amorphous InGaZnO4 of low density (4.75 g/cm³), Zn atom (neighbours O at 1.81, 1.91 and 2.06 Å; nearest metal In at 2.82 Å; 4.38 Å from the defect) at an O vacancy holding one H (charge 0; as H on metal; the missing O was bonded to 2 In, 1 Ga and 1 Zn; nearest metals Zn at 2.0 Å, Ga at 2.2 Å, In at 2.6 Å, In at 2.9 Å and Ga at 3.2 Å) by HSE06 on r2SCAN geometries (remark: a learned potential made the glass; this form is never the stable one in HSE06) -> s-channel spin population in the atom's projector augmented-wave sphere 0.003 electrons, n_p↑ − n_p↓ within the atomic PAW sphere 0.002 electrons, atomic d spin population ρ_d within the PAW radius 0.000 electrons